Computed values

According to transition-state theory on rev-vdW-DF2//r²SCAN+rVV10, the reaction [C6H13S]* + HfCp(NMe2)3 → NMe2* + [C6H13S]Hf(C5H5)(NMe2)2 (HfCp(NMe2)3 = (cyclopentadienyl)tris(dimethylamido)hafnium) at a full inhibitor layer of hexanethiol (bound by HexSH → C6H13S* + ½ H2; 6.1 per nm²), less one molecule per cell, on bare tungsten(110) (1.48 nm² supercell, gas pressure 10 Pa) (remark: not checked against measurements; from a constrained structure, not a true saddle; the final products' energy is unknown; the reference layer relaxed to a lower form; with estimated vibrations) has a log10 of the net rate per site in s⁻¹ at 150 °C, ignoring competing reactions of -89.8, a log10 of the net rate per site in s⁻¹ at 250 °C, ignoring competing reactions of -74.0 and a log10 of the net rate per site in s⁻¹ at 350 °C, ignoring competing reactions of -63.2.
At the transition-state theory on rev-vdW-DF2//r²SCAN+rVV10 level, the reaction C4H4N* + H2O → pyrrole + OH* at a full inhibitor layer of pyrrole (bound by pyrrole + OH* → C4H4N* + H2O; 3.3 per nm²) on amorphous HfO2 with 6.7 OH per nm² (1.19 nm² cell, gas at 10 Pa) (remark: r2SCAN+rVV10 missed its lab check on layers' densities and losses; a higher saddle may lie on the way; one patch of a glass that a learned potential made; the loss may only thin the layer) shows a log10 of the net rate per site in s⁻¹ at 150 °C, ignoring competing reactions of 3.8, a log10 of the net rate per site in s⁻¹ at 250 °C, ignoring competing reactions of 3.1, a log10 of the net rate per site in s⁻¹ at 350 °C, ignoring competing reactions of 2.6 and a log10 of the net rate per site in s⁻¹ at 450 °C, ignoring competing reactions of 2.3.
At the transition-state theory on HSE06-D3(BJ)//r²SCAN+rVV10 level, the reaction O-H* + MoCl5 → O-MoCl4* + HCl at a full inhibitor layer of 1,3-diisopropylimidazol-2-ylidene (bound by IiPr + H* → C9H17N2*; 0.7 per nm²) on amorphous SiO2 with 4.1 OH per nm² (1.45 nm² cell, gas at 10 Pa) (remark: not checked against measurements; an unconfirmed saddle; one patch of a glass that a learned potential made; the slab has a lower form; with estimated vibrations) shows a log10 of the net rate per site in s⁻¹ at 250 °C, ignoring competing reactions of -6.0, a log10 of the net rate per site in s⁻¹ at 400 °C, ignoring competing reactions of -1.7 and a log10 of the net rate per site in s⁻¹ at 550 °C, ignoring competing reactions of 0.4.
According to transition-state theory on ωB97M-V//r²SCAN+rVV10, the reaction AlMe2(OiPr) → AlC5H13O(H)* (in which the surface's O-H bond parts, with what it took from the surface in brackets; AlMe2(OiPr) = isopropoxodimethylaluminium) on amorphous Al2O3 with 7.2 OH per 100 Å² of surface (1.11 nm² supercell, gas pressure 10 Pa) (remark: r2SCAN+rVV10 missed its lab check on sticking probabilities; includes a surface proton's move; no saddle was found; one patch of a glass that a learned potential made; the product can fall back, so it assumes a further step that takes 1 s; the slab has a lower form) has a log10 of the net rate per site in s⁻¹ at 150 °C, ignoring competing reactions of -1.0, a log10 of the net rate per site in s⁻¹ at 250 °C, ignoring competing reactions of -0.7, a log10 of the net rate per site in s⁻¹ at 350 °C, ignoring competing reactions of -0.5 and a log10 of the net rate per site in s⁻¹ at 450 °C, ignoring competing reactions of -0.4.
According to transition-state theory on optB88-vdW//r²SCAN+rVV10, the reaction [C4H9S]* + GaMe3 → Me* + [C4H9S]GaMe2 (GaMe3 = trimethylgallium) at a full inhibitor layer of butanethiol (bound by BuSH → C4H9S* + ½ H2; 5.9 per nm²), less one molecule per cell, on bare Mo(110) (1.54 nm² cell, gas at 10 Pa) (remark: not checked against measurements; from a constrained structure, not a true saddle; the top may be a constrained point on the way into the layer; with estimated vibrations) has a log10 of the net rate per site in s⁻¹ at 150 °C, ignoring competing reactions of -14.0, a log10 of the net rate per site in s⁻¹ at 250 °C, ignoring competing reactions of -11.5 and a log10 of the net rate per site in s⁻¹ at 350 °C, ignoring competing reactions of -9.8.
At the transition-state theory on rev-vdW-DF2//r²SCAN+rVV10 level, the reaction [C5H7O2]* + Mo(NtBu)2(NMe2)2 → NMe2* + [C5H7O2]Mo(NtBu)2(NMe2) (Mo(NtBu)2(NMe2)2 = bis(tert-butylimido)bis(dimethylamido)molybdenum) at a full inhibitor layer of acetylacetone (enol) (bound by Hacac + NH2* → C5H7O2* + NH3; 3.4 per nm²) on amorphous Si3N4 with 4.3×10¹⁴ cm⁻² NH2 and 4.3×10¹⁴ cm⁻² NH (1.16 nm² supercell, gas pressure 10 Pa) (remark: not checked against measurements; crowded by its periodic images; from a constrained structure, not a true saddle; its edge-sharing tetrahedra may be unusually reactive; one patch of a glass that a learned potential made; the final products' energy is unknown; the slab has a lower form; with estimated vibrations) shows a log10 of the net rate per site in s⁻¹ at 150 °C, ignoring competing reactions of -64.7, a log10 of the net rate per site in s⁻¹ at 250 °C, ignoring competing reactions of -53.3 and a log10 of the net rate per site in s⁻¹ at 350 °C, ignoring competing reactions of -45.6.
According to transition-state theory on optB88-vdW//r²SCAN+rVV10, the reaction MoO2Cl2 → MoO2Cl* + Cl* at a full inhibitor layer of aniline (bound by aniline → aniline*; 1.8 per nm²), less one molecule per cell, on bare platinum(111) (1.67 nm² supercell, gas pressure 10 Pa) (remark: not checked against measurements; the product can fall back, so it assumes a further step that takes 1 s; with estimated vibrations) has a log10 of the net rate per site in s⁻¹ at 250 °C, ignoring competing reactions of 2.7, a log10 of the net rate per site in s⁻¹ at 400 °C, ignoring competing reactions of 1.4 and a log10 of the net rate per site in s⁻¹ at 550 °C, ignoring competing reactions of -1.1.
At the transition-state theory on r²SCAN+rVV10 level, the reaction [C2H3O2]* + HfCl4 → Cl* + [C2H3O2]HfCl3* at a full inhibitor layer of acetic acid (bound by AcOH + OH* → C2H3O2* + H2O; 3.8 per nm²) on disordered RuO2 layer on Ru(0001), with 3.8 OH per nm² (a model of ruthenium's native oxide) (1.57 nm² cell, gas at 10 Pa) (remark: not checked against measurements; from a constrained structure, not a true saddle; one patch of a glass that a learned potential made; other bonds change too; the product can fall back, so it assumes a further step that takes 1 s; with estimated vibrations) shows a log10 of the net rate per site in s⁻¹ at 150 °C, ignoring competing reactions of -20.3, a log10 of the net rate per site in s⁻¹ at 250 °C, ignoring competing reactions of -16.4 and a log10 of the net rate per site in s⁻¹ at 350 °C, ignoring competing reactions of -13.8.
According to transition-state theory on r²SCAN+rVV10, the reaction O-H* + MoO2Cl2 → O-MoO2Cl* + HCl at a full inhibitor layer of trimethoxy(propyl)silane (bound by Si(nPr)(OMe)3 + H* → SiC5H13O2* + CH4O; 1.6 per nm²), less one molecule per cell, on amorphous Ta2O5 with 4.7 OH per 100 Å² of surface (1.27 nm² supercell, gas pressure 10 Pa) (remark: not checked against measurements; an unconfirmed saddle; one patch of a glass that a learned potential made; the slab has a lower form; with estimated vibrations) has a log10 of the net rate per site in s⁻¹ at 250 °C, ignoring competing reactions of 3.8, a log10 of the net rate per site in s⁻¹ at 400 °C, ignoring competing reactions of 3.2 and a log10 of the net rate per site in s⁻¹ at 550 °C, ignoring competing reactions of 2.7.
According to transition-state theory on r²SCAN+rVV10, the reaction Si-H* + MoCp2H2 → Si-MoH(C5H5)2* + H2 (MoCp2H2 = bis(cyclopentadienyl)dihydridomolybdenum) on H-passivated Si(100)-2×1 with each dimer atom bonded to one H (1.18 nm² supercell, gas pressure 10 Pa) (remark: this method missed its lab check on sticking probabilities; with estimated vibrations) has a log10 of the net rate per site in s⁻¹ at 150 °C, ignoring competing reactions of -14.9, a log10 of the net rate per site in s⁻¹ at 250 °C, ignoring competing reactions of -12.2, a log10 of the net rate per site in s⁻¹ at 350 °C, ignoring competing reactions of -10.3 and a log10 of the net rate per site in s⁻¹ at 450 °C, ignoring competing reactions of -9.0.
According to transition-state theory on rev-vdW-DF2//r²SCAN+rVV10, the reaction HfCl4 → HfCl4* (between the inhibitors) at a full inhibitor layer of pivalic acid (bound by tBuCOOH → C5H9O2* + ½ H2; 3.8 per nm²), less one molecule per cell, on bare ruthenium(0001) (1.57 nm² supercell, gas pressure 10 Pa) (remark: not checked against measurements; from a constrained structure, not a true saddle; other bonds change too; the inhibitors move aside, over an unknown barrier; the top may be a constrained point on the way into the layer; with estimated vibrations) has a log10 of the net rate per site in s⁻¹ at 150 °C, ignoring competing reactions of -4.4, a log10 of the net rate per site in s⁻¹ at 250 °C, ignoring competing reactions of -3.5 and a log10 of the net rate per site in s⁻¹ at 350 °C, ignoring competing reactions of -2.9.
According to transition-state theory on optB88-vdW//r²SCAN+rVV10, the reaction [C6H6N]* + HfCl4 → Cl* + [C6H6N]HfCl3 at a full inhibitor layer of aniline (bound by aniline + OH* → C6H6N* + H2O; 2.7 per nm²) on amorphous MoO3 with 4.1 OH per nm² (a model of molybdenum's native oxide) (1.46 nm² cell, gas at 10 Pa) (remark: not checked against measurements; from a constrained structure, not a true saddle; one patch of a glass that a learned potential made; the products lie above the transition state; with estimated vibrations) has a log10 of the net rate per site in s⁻¹ at 150 °C, ignoring competing reactions of -5.8, a log10 of the net rate per site in s⁻¹ at 250 °C, ignoring competing reactions of -3.4 and a log10 of the net rate per site in s⁻¹ at 350 °C, ignoring competing reactions of -2.9.
According to transition-state theory on HSE06-D3(BJ)//r²SCAN+rVV10, the reaction MoCl5 → MoCl4* + Cl* at a full inhibitor layer of (dimethylamino)trimethylsilane (bound by SiMe3(NMe2) + H* → SiC3H9* + C2H7N; 3.0 per nm²) on m-ZrO2(-111) hydroxylated with 4.5 bridging OH nm⁻² (1.33 nm² supercell, gas pressure 10 Pa) (remark: not checked against measurements; from a constrained structure, not a true saddle; in the adsorbed product the ligand only bridges to the surface; the product can fall back, so it assumes a further step that takes 1 s; the top may be a constrained point on the way into the layer; with estimated vibrations) has a log10 of the net rate per site in s⁻¹ at 250 °C, ignoring competing reactions of -8.2, a log10 of the net rate per site in s⁻¹ at 400 °C, ignoring competing reactions of -9.5 and a log10 of the net rate per site in s⁻¹ at 550 °C, ignoring competing reactions of -10.3.
According to transition-state theory on optB88-vdW//r²SCAN+rVV10, the reaction HfCl4 → HfCl3* + Cl* at a full inhibitor layer of (dimethylamino)dimethyl(octyl)silane (bound by SiMe2(nOct)(NMe2) → SiC12H28N* + ½ H2; 1.3 per nm²) on bare Cu(111) (1.48 nm² cell, gas at 10 Pa) (remark: not checked against measurements; from a constrained structure, not a true saddle; the inhibitors move aside, over an unknown barrier; the product can fall back, so it assumes a further step that takes 1 s; the top may be a constrained point on the way into the layer; with estimated vibrations) has a log10 of the net rate per site in s⁻¹ at 150 °C, ignoring competing reactions of -6.6, a log10 of the net rate per site in s⁻¹ at 250 °C, ignoring competing reactions of -7.6 and a log10 of the net rate per site in s⁻¹ at 350 °C, ignoring competing reactions of -8.3.
According to transition-state theory on rev-vdW-DF2//r²SCAN+rVV10, the reaction Hf(NMe2)4 → Hf(NMe2)3* + NMe2* (Hf(NMe2)4 = tetrakis(dimethylamido)hafnium) at a full inhibitor layer of butylphosphonic acid (bound by BuPO3H2 → PC4H10O3* + H*; 3.8 per nm²) on bare (001) face of TiSi2 in the C54 structure (Strukturbericht notation) (1.57 nm² supercell, gas pressure 10 Pa) (remark: not checked against measurements; from a constrained structure, not a true saddle; other bonds change too; the slab has a lower form; the top may be a constrained point on the way into the layer; with estimated vibrations) has a log10 of the net rate per site in s⁻¹ at 150 °C, ignoring competing reactions of -26.4, a log10 of the net rate per site in s⁻¹ at 250 °C, ignoring competing reactions of -22.8 and a log10 of the net rate per site in s⁻¹ at 350 °C, ignoring competing reactions of -20.2.